Relaxed structures from a DFT study of Ge on As's site at the Ga core of the 30° Shockley partial in GaAs (F-43m)

They can include metastable forms and reference structures, such as a clean host or a free molecule. Learned potentials proposed many of the starting structures, and made any amorphous part.

The defect in the dipole's cell (As287Ga288Ge, charge -1), relaxed in r2SCAN:
576
Lattice="21.4436 -19.6645 0.9696 20.3312 19.6645 -0.8532 0 0 16.0337" pbc="T T T"
As 12.499 9.403 -0.358
Ga 28.723 10.223 -0.286
As 17.198 6.133 -0.184
As 24.152 6.12 -0.153
Ga 19.519 6.942 -0.152
Ga 26.459 6.936 -0.206
As 19.49 9.394 -0.164
As 26.426 9.388 -0.21
Ga 14.831 10.22 -0.232
Ga 21.806 10.207 -0.158
As 14.857 12.678 -0.208
Ga 24.115 13.478 -0.15
Ga 17.264 3.682 -0.119
Ga 24.222 3.666 -0.1
As 21.806 12.662 -0.122
Ga 17.186 13.488 -0.131
As 24.139 15.933 -0.075
Ga 22.029 0.396 0.044
As 17.257 15.943 -0.045
Ga 19.583 16.777 -0.017
As 12.97 -0.456 0.141
Ga 15.216 0.414 0.052
Ga 26.854 -2.862 0.234
Ga 12.988 -2.917 0.287
As 31.641 -3.579 0.398
Ga 10.73 -6.306 0.47
Ga 31.636 -6.058 0.485
As 10.758 -3.896 0.476
As 8.392 -7.007 0.596
Ga 6.1 -2.899 0.721
Ga 33.998 -2.817 0.853
As 6.141 -0.425 0.86
Ga 3.902 0.445 0.968
As 41.227 -0.424 1.102
Ga 38.935 0.409 1.161
As 4.22 2.887 1.204
As 34.167 -0.369 1.279
Ga 6.581 3.692 1.266
As 6.638 6.148 1.368
Ga 34.487 3.744 1.508
As 34.525 6.188 1.537
Ga 8.984 6.937 1.556
Ga 11.334 10.259 1.617
As 11.429 2.811 1.683
As 32.189 2.992 1.674
As 13.693 6.129 1.723
Ga 29.908 6.994 1.672
As 29.891 9.435 1.695
As 9.584 -0.62 1.766
Ga 13.746 3.675 1.798
As 27.62 6.138 1.792
Ga 16.021 6.947 1.806
As 16.004 9.402 1.785
As 22.963 9.388 1.842
Ga 18.328 10.213 1.839
Ga 25.271 10.202 1.803
As 25.264 12.654 1.835
As 30.042 -0.411 1.95
As 18.435 2.856 1.909
As 25.383 2.854 1.91
Ga 20.748 3.669 1.919
Ga 27.68 3.681 1.85
As 20.682 6.122 1.861
Ga 22.995 6.935 1.852
As 18.342 12.669 1.875
Ga 20.66 13.487 1.894
As 23.219 -0.421 2.048
Ga 25.523 0.399 2.007
As 20.713 15.943 1.978
Ga 23.027 16.776 1.959
As 16.278 -0.417 2.113
Ga 11.767 0.398 2.075
Ga 18.577 0.407 2.068
As 18.73 -16.79 2.21
Ga 21.04 -15.958 2.177
As 21.039 -3.686 2.192
Ga 16.409 -2.869 2.216
Ga 23.352 -2.873 2.194
As 21.106 -13.502 2.252
Ga 16.496 -12.671 2.313
Ga 23.426 -12.682 2.261
As 16.501 -10.22 2.336
As 23.451 -10.226 2.288
Ga 18.81 -9.406 2.291
Ga 25.777 -9.41 2.33
As 18.789 -6.954 2.274
As 25.771 -6.954 2.304
Ga 21.102 -6.139 2.256
As 14.116 -3.704 2.307
As 28.055 -3.675 2.282
Ga 30.385 -2.827 2.323
Ga 14.156 -6.159 2.352
Ga 28.101 -6.131 2.372
Ga 9.557 -3.009 2.408
Ga 32.172 0.648 2.375
As 30.452 -10.253 2.481
Ga 11.876 -9.442 2.468
As 11.861 -6.998 2.496
As 32.796 -6.933 2.533
Ga 7.234 -6.2 2.615
As 7.252 -3.755 2.67
Ga 7.494 0.418 2.747
Ga 35.138 -6.148 2.756
As 35.192 -3.691 2.843
Ga 37.546 -2.893 2.937
As 2.835 -0.423 2.977
Ga 0.549 0.42 3.038
As 37.791 -0.438 3.148
Ga 35.504 0.36 3.245
As 7.797 2.831 3.259
As 35.615 2.852 3.462
Ga 10.171 3.591 3.608
As 10.165 6.075 3.594
Ga 33.377 6.986 3.562
As 12.497 9.406 3.65
Ga 31.083 3.841 3.689
As 31.049 6.259 3.68
Ga 12.496 6.934 3.699
Ga 28.736 10.224 3.719
As 14.93 2.851 3.845
As 28.84 2.858 3.84
As 17.193 6.124 3.826
Ga 26.464 6.95 3.8
As 19.493 9.392 3.844
As 26.431 9.402 3.798
Ga 14.829 10.222 3.777
As 14.849 12.683 3.806
As 21.918 2.852 3.933
Ga 17.257 3.671 3.894
Ga 24.222 3.668 3.908
As 24.16 6.124 3.854
Ga 19.515 6.938 3.858
Ga 21.809 10.209 3.85
As 21.819 12.666 3.884
Ga 17.18 13.488 3.882
Ga 24.131 13.488 3.857
As 24.185 15.947 3.93
Ga 22.062 0.401 4.042
Ga 28.918 0.373 3.977
As 17.236 15.944 3.975
Ga 19.562 16.774 3.995
As 19.766 -0.419 4.063
As 26.628 -0.424 4.056
Ga 15.059 0.409 4.087
As 22.184 -16.782 4.175
Ga 17.575 -15.967 4.233
Ga 24.512 -15.95 4.185
As 17.575 -3.691 4.218
As 24.532 -3.691 4.219
Ga 19.877 -2.87 4.186
As 12.733 -0.435 4.198
As 17.638 -13.506 4.3
As 24.585 -13.495 4.269
Ga 19.948 -12.684 4.265
Ga 26.917 -12.68 4.331
As 19.965 -10.227 4.292
As 26.953 -10.219 4.35
Ga 22.282 -9.41 4.289
As 15.327 -6.964 4.341
As 22.267 -6.956 4.27
Ga 17.631 -6.143 4.279
Ga 24.59 -6.144 4.294
Ga 12.941 -2.884 4.3
Ga 26.856 -2.87 4.253
As 13.048 -10.242 4.439
Ga 15.348 -9.414 4.352
As 29.302 -6.929 4.407
As 31.661 -3.584 4.403
Ga 29.289 -9.4 4.459
Ga 10.671 -6.142 4.488
Ga 31.637 -6.065 4.501
As 10.637 -3.661 4.5
As 8.384 -6.992 4.604
Ga 6.171 -2.9 4.722
As 6.418 -0.436 4.818
Ga 34.041 -2.85 4.857
Ga 4.091 0.419 4.939
Ga 32.253 0.644 4.859
As 41.153 -0.424 5.131
Ga 38.861 0.412 5.206
As 4.249 2.875 5.203
As 34.379 -0.434 5.279
Ga 6.596 3.682 5.26
As 6.648 6.142 5.365
Ga 34.509 3.746 5.488
As 34.533 6.19 5.546
As 32.226 2.972 5.639
Ga 8.989 6.936 5.558
Ga 11.333 10.26 5.626
As 11.386 2.786 5.714
As 13.681 6.11 5.732
Ga 29.903 7.002 5.71
As 29.889 9.441 5.714
Ga 13.726 3.649 5.814
Ga 27.672 3.682 5.826
As 27.616 6.139 5.797
Ga 16.012 6.936 5.813
As 16.001 9.393 5.79
Ga 18.327 10.207 5.844
Ga 25.269 10.198 5.814
As 30.241 -0.354 5.948
As 18.44 2.856 5.916
As 25.376 2.853 5.918
Ga 20.752 3.669 5.927
As 20.683 6.122 5.869
Ga 22.996 6.934 5.858
As 22.961 9.386 5.851
As 25.258 12.648 5.85
As 18.346 12.663 5.878
Ga 20.664 13.486 5.896
Ga 18.596 0.407 6.041
Ga 25.486 0.397 6.048
As 20.723 15.942 5.973
Ga 23.035 16.781 5.95
As 16.304 -0.422 6.06
As 23.193 -0.424 6.073
As 18.714 -16.788 6.224
Ga 21.029 -15.956 6.189
As 21.038 -3.688 6.204
Ga 16.41 -2.874 6.21
Ga 23.352 -2.875 6.204
As 21.101 -13.5 6.262
Ga 16.501 -12.669 6.32
Ga 23.42 -12.675 6.271
As 16.503 -10.218 6.348
As 23.451 -10.219 6.297
Ga 18.811 -9.406 6.302
Ga 25.779 -9.402 6.343
As 18.787 -6.953 6.287
As 25.779 -6.945 6.314
Ga 14.16 -6.162 6.346
Ga 21.1 -6.14 6.269
As 14.118 -3.709 6.285
As 28.08 -3.656 6.29
Ga 30.416 -2.79 6.328
Ga 11.627 0.386 6.272
Ga 11.875 -9.445 6.442
As 11.864 -7.003 6.437
Ga 28.112 -6.117 6.388
As 30.453 -10.255 6.49
As 32.791 -6.932 6.549
Ga 7.228 -6.213 6.634
Ga 9.524 -3.008 6.626
As 7.226 -3.772 6.716
Ga 35.132 -6.147 6.778
As 35.175 -3.689 6.884
As 2.872 -0.416 6.914
Ga 7.351 0.438 6.949
Ga 37.524 -2.882 6.96
Ga 0.58 0.421 6.994
As 37.703 -0.42 7.206
As 9.517 -0.614 7.255
Ga 35.401 0.433 7.348
As 7.758 2.856 7.287
As 35.597 2.896 7.485
Ga 10.149 3.608 7.63
As 10.156 6.085 7.605
Ga 33.37 6.992 7.568
Ga 31.087 3.723 7.681
As 31.069 6.179 7.678
Ga 12.493 6.933 7.705
As 12.499 9.4 7.653
Ga 28.723 10.223 7.731
As 28.811 2.886 7.836
As 17.198 6.133 7.834
Ga 26.458 6.936 7.811
As 26.426 9.388 7.807
Ga 14.831 10.217 7.782
As 14.857 12.675 7.813
Ga 29.005 0.44 7.92
As 21.915 2.849 7.944
As 14.95 2.852 7.852
Ga 17.264 3.683 7.899
Ga 24.221 3.667 7.918
As 24.152 6.12 7.864
Ga 19.518 6.942 7.866
As 19.49 9.394 7.854
Ga 21.806 10.207 7.859
As 21.806 12.662 7.895
Ga 17.187 13.487 7.884
Ga 24.114 13.479 7.867
As 24.139 15.933 7.942
As 26.701 -0.413 8.03
As 17.261 15.942 7.967
Ga 19.585 16.776 7.995
As 19.725 -0.417 8.081
Ga 15.217 0.414 8.07
Ga 22.029 0.396 8.062
As 22.192 -16.783 8.173
Ga 17.574 -15.963 8.25
Ga 24.519 -15.953 8.183
As 17.561 -3.686 8.228
As 24.541 -3.684 8.223
Ga 19.867 -2.869 8.194
As 12.971 -0.456 8.159
As 17.637 -13.503 8.311
As 24.587 -13.498 8.268
Ga 19.947 -12.683 8.276
Ga 26.922 -12.69 8.334
As 19.968 -10.227 8.301
Ga 22.284 -9.408 8.299
As 22.272 -6.954 8.278
Ga 17.619 -6.14 8.29
Ga 24.594 -6.138 8.302
Ga 12.988 -2.917 8.305
Ga 26.866 -2.865 8.262
As 13.027 -10.221 8.447
As 26.954 -10.227 8.357
Ga 15.336 -9.413 8.361
As 15.312 -6.96 8.352
As 29.299 -6.931 8.422
As 31.632 -3.577 8.414
Ga 29.288 -9.402 8.469
Ga 10.73 -6.306 8.488
Ga 31.634 -6.057 8.521
As 10.758 -3.896 8.494
As 8.392 -7.007 8.613
Ga 6.1 -2.899 8.738
Ga 33.995 -2.821 8.892
As 6.14 -0.425 8.877
Ga 3.901 0.444 8.984
As 41.224 -0.424 9.117
Ga 38.931 0.408 9.181
As 4.219 2.886 9.221
As 34.161 -0.373 9.31
Ga 6.58 3.691 9.283
As 6.636 6.146 9.385
Ga 34.485 3.743 9.525
As 34.525 6.187 9.553
Ga 8.982 6.937 9.573
Ga 11.335 10.257 9.627
As 11.429 2.811 9.7
As 32.189 2.986 9.695
As 13.691 6.131 9.738
Ga 29.909 6.994 9.689
As 29.891 9.435 9.711
As 9.583 -0.62 9.783
Ga 13.745 3.677 9.814
As 27.621 6.135 9.806
Ga 16.019 6.949 9.822
As 16.001 9.403 9.803
Ga 25.271 10.202 9.821
As 18.435 2.856 9.927
As 25.384 2.852 9.925
Ga 20.749 3.669 9.936
Ga 27.682 3.677 9.866
As 20.681 6.122 9.878
Ga 22.995 6.935 9.869
As 22.962 9.388 9.859
Ga 18.326 10.215 9.855
As 18.339 12.67 9.893
As 25.263 12.654 9.852
Ga 20.658 13.488 9.91
As 30.036 -0.419 9.961
Ga 25.526 0.397 10.025
As 20.711 15.944 9.994
Ga 23.025 16.775 9.976
As 16.279 -0.416 10.13
As 23.221 -0.422 10.063
Ga 11.767 0.399 10.091
Ga 18.578 0.407 10.086
As 18.728 -16.791 10.228
Ga 21.038 -15.959 10.194
As 21.043 -3.686 10.206
Ga 16.41 -2.869 10.233
Ga 23.358 -2.874 10.208
As 21.105 -13.503 10.269
Ga 16.496 -12.672 10.33
Ga 23.424 -12.683 10.278
As 23.449 -10.227 10.305
Ga 18.81 -9.406 10.308
Ga 25.775 -9.41 10.349
As 18.789 -6.954 10.29
As 25.771 -6.955 10.321
Ga 21.102 -6.139 10.273
As 14.117 -3.704 10.324
As 28.069 -3.669 10.291
As 16.501 -10.22 10.352
Ga 14.156 -6.159 10.369
Ga 28.1 -6.124 10.403
Ga 9.557 -3.009 10.425
Ga 30.419 -2.829 10.399
Ga 32.158 0.641 10.405
As 30.451 -10.256 10.502
Ga 11.876 -9.442 10.484
As 11.862 -6.999 10.513
As 32.792 -6.948 10.557
Ga 7.234 -6.201 10.632
As 7.252 -3.755 10.687
Ga 35.127 -6.143 10.771
Ga 7.494 0.417 10.763
As 35.199 -3.69 10.872
Ga 37.542 -2.899 10.947
As 2.833 -0.424 10.993
Ga 0.547 0.419 11.054
As 37.79 -0.442 11.166
Ga 35.506 0.362 11.275
As 7.796 2.83 11.276
As 35.615 2.855 11.479
Ga 10.17 3.592 11.625
As 10.165 6.075 11.611
Ga 33.378 6.987 11.579
Ga 31.082 3.843 11.707
As 31.05 6.26 11.697
Ga 12.495 6.938 11.716
As 12.494 9.407 11.667
Ga 28.737 10.223 11.736
As 17.191 6.126 11.843
Ga 26.466 6.947 11.816
As 26.432 9.4 11.814
Ga 14.825 10.227 11.794
As 14.843 12.687 11.823
As 14.929 2.854 11.862
As 21.919 2.852 11.95
As 28.84 2.859 11.856
Ga 17.256 3.672 11.911
Ga 24.224 3.667 11.924
As 24.161 6.123 11.87
Ga 19.514 6.939 11.875
As 19.491 9.394 11.861
Ga 21.808 10.21 11.867
As 21.817 12.667 11.902
Ga 17.172 13.491 11.899
Ga 24.13 13.487 11.874
As 24.182 15.947 11.947
Ga 28.918 0.374 11.991
As 17.233 15.946 11.991
Ga 19.558 16.773 12.013
As 19.769 -0.419 12.08
As 26.63 -0.428 12.071
Ga 15.059 0.411 12.104
Ga 22.065 0.4 12.058
As 22.182 -16.784 12.191
Ga 17.573 -15.965 12.249
Ga 24.509 -15.952 12.202
As 17.578 -3.691 12.234
As 24.533 -3.692 12.234
Ga 19.88 -2.87 12.201
As 12.734 -0.435 12.215
As 17.638 -13.505 12.317
As 24.581 -13.499 12.285
Ga 19.947 -12.684 12.281
Ga 26.912 -12.684 12.348
As 19.965 -10.227 12.309
Ga 22.281 -9.41 12.306
As 22.266 -6.956 12.287
Ga 17.632 -6.143 12.296
Ga 24.589 -6.144 12.31
Ga 12.941 -2.884 12.316
Ga 26.861 -2.877 12.264
As 26.948 -10.227 12.366
Ga 15.348 -9.413 12.369
As 15.328 -6.964 12.358
As 29.311 -6.938 12.421
Ge 31.661 -3.572 12.416
As 13.049 -10.241 12.455
Ga 29.279 -9.398 12.475
Ga 10.671 -6.142 12.504
Ga 31.637 -6.007 12.508
As 10.638 -3.662 12.517
As 8.384 -6.993 12.621
Ga 6.169 -2.901 12.74
As 6.417 -0.437 12.835
Ga 33.975 -2.856 12.871
Ga 32.256 0.633 12.892
Ga 4.089 0.418 12.955
As 41.153 -0.426 13.148
Ga 38.863 0.41 13.222
As 4.248 2.875 13.219
As 34.387 -0.434 13.301
Ga 6.596 3.681 13.277
As 6.647 6.141 13.381
Ga 34.507 3.748 13.504
As 34.534 6.191 13.562
Ga 8.988 6.939 13.574
Ga 11.334 10.266 13.648
As 11.386 2.788 13.731
As 32.226 2.97 13.653
Ga 29.903 7.003 13.727
As 29.889 9.441 13.731
Ga 13.725 3.653 13.832
Ga 27.674 3.681 13.843
As 13.679 6.114 13.751
As 27.616 6.139 13.815
Ga 16.011 6.939 13.831
As 15.998 9.396 13.807
Ga 25.27 10.197 13.83
As 18.441 2.856 13.932
As 25.377 2.852 13.935
Ga 20.753 3.669 13.943
As 20.684 6.122 13.885
Ga 22.996 6.933 13.874
As 22.961 9.386 13.867
Ga 18.324 10.21 13.862
As 25.257 12.647 13.866
As 18.342 12.665 13.895
Ga 20.661 13.486 13.914
As 30.229 -0.351 13.966
As 20.718 15.943 13.992
Ga 23.032 16.781 13.969
As 16.304 -0.422 14.077
As 23.195 -0.425 14.091
Ga 18.596 0.407 14.057
Ga 25.489 0.396 14.061
As 18.713 -16.789 14.239
Ga 21.027 -15.957 14.205
As 21.04 -3.687 14.221
Ga 16.412 -2.874 14.226
Ga 23.354 -2.876 14.218
As 21.1 -13.501 14.279
Ga 16.502 -12.668 14.336
Ga 23.419 -12.675 14.288
As 23.45 -10.22 14.314
Ga 18.811 -9.405 14.319
As 18.788 -6.953 14.304
As 25.779 -6.946 14.329
Ga 21.1 -6.14 14.285
As 14.119 -3.709 14.301
As 28.068 -3.651 14.314
Ga 30.413 -2.801 14.299
Ga 11.627 0.387 14.288
As 16.503 -10.217 14.365
Ga 25.777 -9.403 14.357
Ga 14.161 -6.162 14.363
Ga 28.113 -6.112 14.387
As 30.454 -10.254 14.504
Ga 11.876 -9.445 14.459
As 11.865 -7.003 14.454
As 32.79 -6.938 14.552
Ga 9.523 -3.008 14.643
Ga 7.228 -6.213 14.651
As 7.226 -3.773 14.733
Ga 35.12 -6.137 14.795
As 35.179 -3.677 14.883
As 2.872 -0.416 14.932
Ga 37.519 -2.882 14.98
Ga 0.581 0.42 15.01
Ga 7.351 0.438 14.965
As 37.708 -0.419 15.224
As 9.517 -0.613 15.271
Ga 35.41 0.446 15.344
As 7.759 2.857 15.304
As 35.6 2.904 15.501
Ga 10.149 3.609 15.648
As 10.156 6.086 15.622
Ga 33.371 6.993 15.585
Ga 31.087 3.725 15.688
As 31.069 6.18 15.696
Ga 12.493 6.935 15.727
Ga 29.004 0.445 15.922
As 14.95 2.852 15.868
As 28.81 2.892 15.859
As 21.915 2.849 15.961
As 19.725 -0.417 16.098
As 26.701 -0.41 16.051
As 22.192 -16.783 16.19
Ga 24.519 -15.953 16.199
As 17.561 -3.686 16.244
As 24.532 -3.684 16.247
Ga 19.867 -2.868 16.211
Ga 17.577 -15.959 16.265
As 17.638 -13.501 16.328
As 24.588 -13.498 16.285
Ga 19.948 -12.682 16.293
Ga 26.922 -12.689 16.349
As 19.968 -10.226 16.318
Ga 22.284 -9.408 16.316
As 22.272 -6.954 16.295
Ga 17.619 -6.14 16.306
Ga 24.595 -6.139 16.315
As 26.954 -10.226 16.372
Ga 15.337 -9.412 16.378
As 15.312 -6.959 16.369
As 29.301 -6.929 16.428
As 13.028 -10.221 16.464
Ga 29.289 -9.4 16.479
